Computed values

As in place of one Si atom in the top plane of the Si-terminated hexagonal MoSi2(10-11) surface
functional: BEEF-vdW on rescaled rev-vdW-DF2 geometries
remark: the same calculation in rev-vdW-DF2 missed its lab check on pure metals
substitutional incorporation energy (As source: gaseous AsH3 minus 3/2 H2, Si sink: crystalline Si): -1.44 eV
energy change on moving the impurity to this site from an equivalent site 4.5 Å below the surface: -1.72 eV

Al3Sc(111) slab with one Ta atom substituted at the Al site 2.5 Å below its Al/Sc-terminated surface
functional: rev-vdW-DF2
remark: this method missed its lab check on pure metals
energy to replace one aluminum atom with tantalum using the elemental solids as reservoirs: 1.27 eV
energy change on moving the impurity to this site from an equivalent site 4.9 Å below the surface: -0.13 eV

Si-terminated MnP-type RhSi(011) with Ti substituted for one Rh atom 0.5 Å below the surface, axes b < a < c
functional: r2SCAN+rVV10 on rescaled rev-vdW-DF2 geometries
remark: the same calculation in rev-vdW-DF2 missed its lab check on pure metals
energy to replace one rhodium atom with titanium using the elemental solids as reservoirs: 1.01 eV
energy change on moving the impurity to this site from an equivalent site 3.3 Å below the surface: 0.13 eV

one P-for-Si substitution 1.9 Å deep in NbSi2(10-12) with Si termination
functional: r2SCAN+rVV10 on rescaled rev-vdW-DF2 geometries
remark: the same calculation in rev-vdW-DF2 missed its lab check on pure metals
substitutional incorporation energy (P source: gaseous PH3 minus 3/2 H2, Si sink: crystalline Si): -0.58 eV
energy change on moving the impurity to this site from an equivalent site 4.1 Å below the surface: -0.19 eV

Cl_Zr defect 1.1 Å beneath the Si-terminated (021) surface of ZrSi2, axes c < a < b, Cl relaxes off the site
functional: RPBE on rescaled rev-vdW-DF2 geometries
remark: the same calculation in rev-vdW-DF2 missed its lab check on pure metals; metastable, as the impurity lies over 1 eV lower away from the site
Cl_Zr defect formation energy with chemical potentials fixed by gas-phase HCl minus ½ H2 for Cl and the elemental solid for Zr: 6.09 eV
energy change on moving the impurity to this site from an equivalent site 4.6 Å below the surface: 0.33 eV

one P atom filling a single Ti vacancy 0.4 Å beneath the Si/Ti-terminated (210) facet of TiSi, axes b < c < a
functional: BEEF-vdW on rescaled rev-vdW-DF2 geometries
remark: the same calculation in rev-vdW-DF2 missed its lab check on pure metals
substitutional incorporation energy (P source: gaseous PH3 minus 3/2 H2, Ti sink: crystalline Ti): 1.67 eV
energy change on moving the impurity to this site from an equivalent site 5.1 Å below the surface: -1.74 eV

W in place of one Si atom in the top plane of the Si-terminated C49-TiSi2(021) surface, axes a < c < b
functional: rev-vdW-DF2
remark: this method missed its lab check on pure metals; the real surface would probably be partly covered by its own adatoms; metastable, as the impurity lies lower away from the site
energy to replace one silicon atom with tungsten using the elemental solids as reservoirs: 2.69 eV
energy change on moving the impurity to this site from an equivalent site 5.4 Å below the surface: 0.75 eV

C_Al in RhAl(110) (top surface layer, Al/Rh-terminated), C relaxes off the site
functional: RPBE on rescaled rev-vdW-DF2 geometries
remark: the same calculation in rev-vdW-DF2 missed its lab check on pure metals
formation energy of substitutional C at the Al site with respect to CH4(g) − 2 H2(g) and Al(s): 5.50 eV
energy change on moving the impurity to this site from an equivalent site 4.3 Å below the surface: -1.04 eV

Pt in place of one Ir atom in the top plane of the Ir(100) surface
functional: RPBE on rescaled rev-vdW-DF2 geometries
remark: the same calculation in rev-vdW-DF2 missed its lab check on pure metals; the real surface reconstructs, unlike this one
energy to replace one iridium atom with platinum using the elemental solids as reservoirs: -0.47 eV
energy change on moving the impurity to this site from an equivalent site 3.8 Å below the surface: -0.65 eV

one Nb atom filling a single Si vacancy 3.0 Å beneath the Co/Si-terminated (100) facet of CoSi
functional: RPBE on rescaled rev-vdW-DF2 geometries
remark: the same calculation in rev-vdW-DF2 missed its lab check on pure metals; the clean slab may be magnetic
energy to replace one silicon atom with niobium using the elemental solids as reservoirs: 1.28 eV

zinc in place of an tantalum atom in amorphous Ta4N5, mean over sites
functional: DFT (r2SCAN)
remark: not checked against measurements; a learned potential made the glass
energy of substitution with Zn and Ta chemical potentials taken from the bulk elements: 1.82 eV

Al on Ta's site in amorphous Ir45Ta55, mean over sites
functional: RPBE on r2SCAN geometries
remark: not checked against measurements; a learned potential made the glass; only 2 sites gave a value
energy of substitution with Al and Ta chemical potentials taken from the bulk elements: -0.49 eV

O_Ru in Ru(0001) (site depth 4.2 Å), O relaxes off the site
functional: r2SCAN+rVV10 on rescaled rev-vdW-DF2 geometries
remark: the same calculation in rev-vdW-DF2 missed its lab check on pure metals
incorporation energy of O in place of Ru (vs. gaseous H2O less H2 for O, crystalline Ru for the removed atom): 3.85 eV

magnesium substituting for a single silicon atom 3.5 Å beneath the nickel-terminated (100) surface of delta-Ni2Si, axes b < a < c
functional: RPBE on rescaled rev-vdW-DF2 geometries
remark: the same calculation in rev-vdW-DF2 missed its lab check on pure metals; the clean slab may be magnetic
energy to replace one silicon atom with magnesium using the elemental solids as reservoirs: 1.37 eV

one W-for-Si substitution 4.5 Å deep in CoSi2(111) with Si termination
functional: r2SCAN+rVV10 on rescaled rev-vdW-DF2 geometries
remark: the same calculation in rev-vdW-DF2 missed its lab check on pure metals; the thin clean slab is slightly more stable with its upper planes slid
energy to replace one silicon atom with tungsten using the elemental solids as reservoirs: 1.00 eV
energy change on moving the impurity to this site from an equivalent site 6.1 Å below the surface: 0.02 eV

Mo incorporated at one Si lattice site in the surface plane of NiSi(111) with mixed Ni–Si termination, axes b < a < c
functional: rev-vdW-DF2
remark: this method missed its lab check on pure metals; run without spin, though it may be magnetic; a whole plane shifted sideways, so it may depend on the slab's size; metastable, as a structure with a displaced host atom lies lower
energy to replace one silicon atom with molybdenum using the elemental solids as reservoirs: 2.33 eV
energy change on moving the impurity to this site from an equivalent site 4.9 Å below the surface: -0.34 eV

P substituting for one Al atom at a depth of 4.7 Å in Al-terminated θ-CuAl2(001)
functional: r2SCAN+rVV10 on rescaled rev-vdW-DF2 geometries
remark: the same calculation in rev-vdW-DF2 missed its lab check on pure metals
substitutional incorporation energy (P source: gaseous PH3 minus 3/2 H2, Al sink: crystalline Al): 0.55 eV

Pt in place of one Mo atom 2.3 Å below the stepped Mo(321) surface
functional: rev-vdW-DF2
remark: this method missed its lab check on pure metals
energy to replace one molybdenum atom with platinum using the elemental solids as reservoirs: 0.68 eV
energy change on moving the impurity to this site from an equivalent site 4.0 Å below the surface: 0.41 eV

I in place of one Pd atom 2.3 Å below the Pd(111) surface
functional: RPBE on rescaled rev-vdW-DF2 geometries
remark: the same calculation in rev-vdW-DF2 missed its lab check on pure metals
I_Pd defect formation energy with chemical potentials fixed by gas-phase HI minus ½ H2 for I and the elemental solid for Pd: 0.74 eV
energy change on moving the impurity to this site from an equivalent site 4.5 Å below the surface: -0.09 eV

Ni_Rh in Rh(100) (site depth 1.8 Å)
functional: BEEF-vdW on rescaled rev-vdW-DF2 geometries
remark: the same calculation in rev-vdW-DF2 missed its lab check on pure metals
substitution energy relative to bulk Rh and ferromagnetic bulk Ni: 0.16 eV
energy change on moving the impurity to this site from an equivalent site 3.7 Å below the surface: -0.08 eV

Cl in place of one Al atom 4.2 Å below the Al/Ni-terminated NiAl(110) surface
functional: BEEF-vdW on rescaled rev-vdW-DF2 geometries
remark: the same calculation in rev-vdW-DF2 missed its lab check on pure metals
Cl_Al defect formation energy with chemical potentials fixed by gas-phase HCl minus ½ H2 for Cl and the elemental solid for Al: 4.56 eV

one Hf-for-Si substitution 2.7 Å deep in IrSi(011) with Si termination, axes b < a < c
functional: BEEF-vdW on rescaled rev-vdW-DF2 geometries
remark: the same calculation in rev-vdW-DF2 missed its lab check on pure metals; a whole plane shifted sideways, so it may depend on the slab's size
energy to replace one silicon atom with hafnium using the elemental solids as reservoirs: -0.14 eV

B_Ru defect 1.3 Å beneath the Al-terminated (100) surface of RuAl, B relaxes off the site
functional: RPBE on rescaled rev-vdW-DF2 geometries
remark: the same calculation in rev-vdW-DF2 missed its lab check on pure metals
substitutional incorporation energy (B source: gaseous BH3 minus 3/2 H2, Ru sink: crystalline Ru): 1.74 eV
energy change on moving the impurity to this site from an equivalent site 4.3 Å below the surface: 0.34 eV

Si-terminated Mo3Si(110) with one Si atom in the surface plane replaced by P
functional: BEEF-vdW on rescaled rev-vdW-DF2 geometries
remark: the same calculation in rev-vdW-DF2 missed its lab check on pure metals
substitutional incorporation energy (P source: gaseous PH3 minus 3/2 H2, Si sink: crystalline Si): -1.02 eV
energy change on moving the impurity to this site from an equivalent site 3.2 Å below the surface: -1.43 eV